DFT results

Fe at the Σ3 (111)[1-10] symmetric tilt grain boundary in fcc Cu, one solute atom per 0.66 nm² | RPBE (remark: the same calculation in r2SCAN missed its lab check) | min E_seg vs. substitutional solute in bulk Cu (E_seg < 0: segregation favored) 0.00 eV
bare Al(111), band of the bend of CH bonded to two C and Ru (mixed with the C-C stretch of CH bonded to two C and Ru; the 4th highest in wavenumber of 6 such; 2 modes per cell) at the reacting site after the step RuCp2 → Ru(C5H5)* + C5H5*, 1.1 nm² cell | r²SCAN+rVV10 (remark: not checked against measurements; the product may have lower forms) | absolute IR intensity A per cell (E-field perpendicular to the surface) 0.1 km/mol
pristine cobalt (0001) substrate, O atom (bonded to 2 O) of intact adsorbed O3, coverage 1.19 per nm² | RPBE ΔSCF on r²SCAN+rVV10 geometries (remark: not checked against measurements; at best metastable, as a reacted form is lower) | core-level O 1s binding-energy shift (relative to O bonded to 2 O in gaseous O3, after adding the adsorbate-free surface's work function) -9.60 eV
alpha-quartz SiO2 (space group P3221), C on O's site next to interstitial Cu, charge +2, spin 1/2, about C1 symmetry, nucleus: Si with 3 O at 1.57 to 1.68 Å and 1 C at 1.84 Å, 1.84 Å from the atom with the most spin | PBEsol on HSE06 geometries (remark: may be spin-contaminated; the isotropic part lacks core polarization) | ²⁹Si a_iso 21.7 MHz | silicon-29 dipolar hyperfine coupling constant (A∥ − A_iso)/2 -1.59 MHz
CoFe (space group Pm-3m), in shear on (110) along [1-11], other stresses relaxed | PBEsol | net magnetisation per cell of 2 atoms at 16.2% shear deformation 4.32 μB | net magnetisation per cell of 2 atoms at 17.5% shear deformation 4.3 μB | net magnetisation per cell of 2 atoms at 19.2% shear deformation 4.27 μB | net magnetisation per cell of 2 atoms at 21% shear deformation 4.23 μB
baddeleyite (zirconium dioxide), N(O)-Si(Zr) associate, charge 0, spin 1/2, on the O site with 4 Zr at a mean 2.21 Å, about C1 symmetry, nucleus: Si with 3 O at 1.65 to 1.70 Å and 1 N at 1.77 Å, part of the defect, 1.77 Å from the atom with the most spin | r²SCAN on HSE06 geometries (remark: this charge is never the stable one; the isotropic part lacks core polarization) | ²⁹Si a_iso 39.7 MHz | silicon-29 dipolar hyperfine coupling constant (A∥ − A_iso)/2 0.90 MHz
β-Si3N4(0001) surface terminated with 6.0 OH and 6.0 NH per nm², band of the Si-O stretch of OH bonded to Si (one mode per cell) at the reacting site after the step O-H* + SiMe3(NMe2) → O-SiMe3* + HNMe2, 1.5 nm² cell | PBEsol (remark: not checked against measurements; the product may have lower forms; rough, from few k-points) | per-cell infrared absorption intensity summed over x and y in the surface plane 210 km/mol
V_O with added H near the a-HfO2/a-SiO2 interface (model 2), 0.3 Å into the amorphous HfO2 from interface 1 | HISS (remark: one site in one model; the passivant doesn't stay bonded at the defect; an unsure charge correction; the same calculation in HSE06 missed its lab check) | Fermi level above the amorphous HfO2 VBM at which charge states +3 and +1 have equal formation energy 3.25 eV
amorphous indium gallium zinc oxide with an atomic ratio of In:Ga:Zn = 2:1:3, Zn atom (bonded to 4 O; 3.92 Å from the defect) at an O vacancy holding one H (charge -1; as H on metal; the missing O was bonded to 2 In, 1 Ga and 1 Zn; nearest metals In at 2.0 Å, In at 2.2 Å, Zn at 2.5 Å, Ga at 3.0 Å and Zn at 3.1 Å) | HSE06 on r²SCAN geometries (remark: such values missed their lab check; a learned potential made the glass; metals trap two of the electrons, and in HSE06 such forms are almost never as stable as charge +1) | QCC C_Q for Zn-67 -21.6 MHz
4H-SiC (space group P63mc), Ag on Si's site, 4H polytype, charge 0, spin 3/2, on the hexagonal site of Si, about C3v symmetry, nucleus: C with 4 Si at 1.87 to 1.89 Å, 4.78 Å from the atom with the most spin, mean of 6 alike | HSE06 | ¹³C hyperfine tensor eigenvalue with the smallest absolute value 2.60 MHz | A(¹³C) principal value (second largest in magnitude) 2.68 MHz | ¹³C hyperfine principal value A_zz (largest in magnitude) 7.54 MHz | core-polarization contribution to the ¹³C isotropic hyperfine coupling constant -1.69 MHz
an As dangling bond (backed by one Al, one Ga and one In) with added Cl near the interface of Al2O3 on As-terminated In0.5Ga0.5As(001), 1.1 Å into the In0.5Ga0.5As from interface 1, the upper As-terminated (001) face of In0.5Ga0.5As against Al2O3 | r2SCAN (remark: one site in one model; shallow levels aren't counted; a lower structure may be missing; the passivant doesn't stay bonded at the defect; the defect moves or rebonds away from this site) | defect charge q stable over the whole In0.5Ga0.5As bandgap 0.00 e
Si0.5Ge0.5(100)-p(2×2) (clean, buckled dimers), one impact of a neutral 15 eV Ar atom, incident along the normal, aimed at a point 0.1 Å from the highest Si atom, on a line that passes 0.10 Å from Si 0.9 Å below the top and 1.97 Å from Ge 3.1 Å below the top, slab at 0 K | r²SCAN molecular dynamics (remark: one trajectory, not a mean) | maximum depth d_max of Ar below the topmost host atom (negative above it) -0.28 Å | nearest approach of the impinging particle to any germanium atom 2.54 Å | nearest approach of the impinging particle to any silicon atom 1.64 Å | maximum Si recoil energy in the slab 8.85 eV | maximum Ge recoil energy in the slab 3.95 eV
Si(100)-(2×1), with one H on each dimer atom, reaction Si-H* + VCl4 → Si-VCl3* + HCl (ligand exchange on a hydrogen-ended surface), 1.18 nm² cell | transition-state theory on rev-vdW-DF2//r²SCAN+rVV10 (remark: not checked against measurements) | log10(rate/s⁻¹) per free site from the gas at 1 Torr, 100 °C -9.6 | log10(rate/s⁻¹) per free site from the gas at 1 Torr, 200 °C -7.4 | log10(rate/s⁻¹) per free site from the gas at 1 Torr, 300 °C -5.8 | log10(rate/s⁻¹) per free site from the gas at 1 Torr, 400 °C -4.7 | log10 k (s⁻¹) for barrier crossing from the adsorbed state, 100 °C -2.6 | log10 k (s⁻¹) for barrier crossing from the adsorbed state, 200 °C 0.5
amorphous In-Ga-O with In:Ga = 1:1, O atom (bonded to 3 In; 3.49 Å from the defect) at an O vacancy with one H 3.7 Å away (charge -1; as H on metal; the missing O was bonded to 1 In and 2 Ga; the metals nearest to the vacant site are In at 1.5 Å, In at 2.0 Å, In at 2.4 Å, In at 3.3 Å and Ga at 3.3 Å) | r2SCAN (remark: such values missed their lab check; a learned potential made the glass; it may ionize in a larger cell; metals trap two of the electrons, and in HSE06 such forms are almost never as stable as charge +1) | ¹⁷O quadrupole coupling constant (C_Q) 5.67 MHz | quadrupole asymmetry parameter η 0.84
GaAs(110) surface carrying 1.5 adsorbed bromine atoms per nm², with no adsorbates beforehand, reaction Br(g) → Br(surface), 1.35 nm² cell | r²SCAN+rVV10 (remark: this method missed its lab check on metals) | mean reaction energy between zero coverage and this coverage -2.64 eV
trisilylamine adsorbed on bare bixbyite In2O3(111), coverage 0.56 per nm², intact | r²SCAN+rVV10 (remark: at best metastable, as a reacted form is lower in r2SCAN+rVV10) | net atoms-in-molecules (Bader) charge on the adsorbate 0.16 e | adsorption-induced vacuum level shift 0.12 eV